DFT results

formula; symmetry; system; functional; result
hcp Co(0001); P63/mmc; -; r²SCAN; DFT-r2SCAN adsorption energy of atomic hydrogen -0.594 eV
L21 Mn2VSi(110); -; slab: large; r²SCAN; DFT-r2SCAN adsorption energy of atomic hydrogen -1.048 eV
Ta4MoFe(110); P4/mmm; -; r²SCAN; "DFT-r2SCAN adsorption energy of atomic hydrogen -0.97 eV; DFT-r2SCAN adsorption energy of atomic nitrogen -3.24 eV; difference in adsorption energies (H minus N) at the r²SCAN level 2.27 eV"
FeSb2(101); Pnnm; -; r²SCAN; "DFT-r2SCAN adsorption energy of atomic hydrogen 0.14 eV; DFT-r2SCAN adsorption energy of atomic nitrogen 1.29 eV; difference in adsorption energies (H minus N) at the r²SCAN level -1.155 eV"
HfTa3N6(30-1); P21/m; slab: large; r²SCAN; DFT-r2SCAN adsorption energy of atomic hydrogen -0.675 eV
Ti5CN4(10-110); R-3m; -; r²SCAN; "DFT-r2SCAN adsorption energy of atomic hydrogen 0.16 eV; adsorption energy of OH calculated with the r²SCAN functional -1.039 eV; r²SCAN adsorption energy difference ΔE_H − ΔE_OH 1.20 eV"
WC-type ZrSe; P-6m2; (10-10) surface; r²SCAN; DFT-r2SCAN adsorption energy of atomic hydrogen -1.45 eV
Ti13O22(101); Cmce; -; r²SCAN; DFT-r2SCAN adsorption energy of atomic hydrogen -0.12 eV
Ti2Cr3Si; P63/mmc; -; r²SCAN; "DFT-r2SCAN adsorption energy of atomic hydrogen -1.29 eV; adsorption energy of OH calculated with the r²SCAN functional -2.763 eV; r²SCAN adsorption energy difference ΔE_H − ΔE_OH 1.48 eV"
Mg3Ag2Cd3; P-62m; (11-21) surface, slab: large; r²SCAN; DFT-r2SCAN adsorption energy of atomic hydrogen -0.047 eV
Sr4Rh(100); Cmce; slab: large; r²SCAN; DFT-r2SCAN adsorption energy of atomic hydrogen -0.698 eV
BaCu2As2(103); I4/mmm; -; r²SCAN; "DFT-r2SCAN adsorption energy of atomic hydrogen 0.06 eV; DFT-r2SCAN adsorption energy of atomic chlorine -1.44 eV; difference in adsorption energies (H minus Cl) at the r²SCAN level 1.50 eV"
perovskite CuSeO3; Pnma; (001) surface; r²SCAN; DFT-r2SCAN adsorption energy of atomic hydrogen -0.49 eV
Pr4Mg3Ru2; P2/m; (100) surface; r²SCAN; "DFT-r2SCAN adsorption energy of atomic hydrogen -0.51 eV; adsorption energy of CH3 calculated with the r²SCAN functional 0.24 eV; r²SCAN adsorption energy difference ΔE_H − ΔE_CH3 -0.75 eV"
NbAu(001); P4/nmm; slab: large; r²SCAN; DFT-r2SCAN adsorption energy of atomic hydrogen -0.211 eV
Fe3Co4Ge2(01-13); P-3m1; -; r²SCAN; "DFT-r2SCAN adsorption energy of atomic hydrogen -0.73 eV; DFT-r2SCAN adsorption energy of atomic nitrogen -0.77 eV; difference in adsorption energies (H minus N) at the r²SCAN level 0.04 eV"
Ta4In(100); C2/m; -; r²SCAN; DFT-r2SCAN adsorption energy of atomic hydrogen -1.143 eV
Cu8AlSi2(123); Immm; -; r²SCAN; "DFT-r2SCAN adsorption energy of atomic hydrogen -0.35 eV; adsorption energy of CH3 calculated with the r²SCAN functional 0.47 eV; r²SCAN adsorption energy difference ΔE_H − ΔE_CH3 -0.82 eV"
Zr6RuO; P-1; -; r²SCAN; "DFT-r2SCAN adsorption energy of atomic hydrogen -1.04 eV; adsorption energy of CO calculated with the r²SCAN functional -3.742 eV"
NdNiP2(410); Pnma; slab: large; r²SCAN; DFT-r2SCAN adsorption energy of atomic hydrogen -0.12 eV
ScMn6Sn6(0001); P6/mmm; -; r²SCAN; "DFT-r2SCAN adsorption energy of atomic hydrogen -0.33 eV; DFT-r2SCAN adsorption energy of atomic sulfur -1.59 eV; difference in adsorption energies (H minus S) at the r²SCAN level 1.26 eV"
V3AsTe3(21-31); P63/m; -; r²SCAN; "DFT-r2SCAN adsorption energy of atomic hydrogen -0.22 eV; DFT-r2SCAN adsorption energy of atomic sulfur -1.18 eV; difference in adsorption energies (H minus S) at the r²SCAN level 0.96 eV"
ZrFe2P2(001); I4/mmm; slab: large; r²SCAN; "DFT-r2SCAN adsorption energy of atomic hydrogen -0.60 eV; DFT-r2SCAN adsorption energy of atomic nitrogen -1.23 eV; difference in adsorption energies (H minus N) at the r²SCAN level 0.63 eV"
Ti3SiO(130); Cmcm; -; r²SCAN; DFT-r2SCAN adsorption energy of atomic hydrogen -1.353 eV
Ca3Pd3Hg(021); Cmcm; -; r²SCAN; "DFT-r2SCAN adsorption energy of atomic hydrogen -0.53 eV; DFT-r2SCAN adsorption energy of atomic oxygen -1.11 eV; difference in adsorption energies (H minus O) at the r²SCAN level 0.58 eV"
Sc2Ti3Si4(101); Pnma; slab: large; r²SCAN; DFT-r2SCAN adsorption energy of atomic hydrogen -1.22 eV
TcNi2; Immm; -; r²SCAN; "DFT-r2SCAN adsorption energy of atomic hydrogen -0.71 eV; DFT-r2SCAN adsorption energy of atomic oxygen -0.56 eV; difference in adsorption energies (H minus O) at the r²SCAN level -0.14 eV"
BaNi(0001); R-3m; -; r²SCAN; "DFT-r2SCAN adsorption energy of atomic hydrogen -0.543 eV; adsorption energy of CO calculated with the r²SCAN functional -0.90 eV; r²SCAN adsorption energy difference ΔE_H − ΔE_CO 0.36 eV"
Zr4AlC3; P63/mmc; (0001) surface; r²SCAN; DFT-r2SCAN adsorption energy of atomic hydrogen -1.47 eV
La2AgIn3; P3m1; -; r²SCAN; "DFT-r2SCAN adsorption energy of atomic hydrogen -0.729 eV; adsorption energy of CO calculated with the r²SCAN functional -1.71 eV; r²SCAN adsorption energy difference ΔE_H − ΔE_CO 0.98 eV"
Ti5N2; C2/c; -; r²SCAN; DFT-r2SCAN adsorption energy of atomic hydrogen -1.33 eV
Co3Al2B2; Cmmm; (061) surface; r²SCAN; "DFT-r2SCAN adsorption energy of atomic hydrogen -0.476 eV; adsorption energy of CO calculated with the r²SCAN functional -2.08 eV; r²SCAN adsorption energy difference ΔE_H − ΔE_CO 1.60 eV"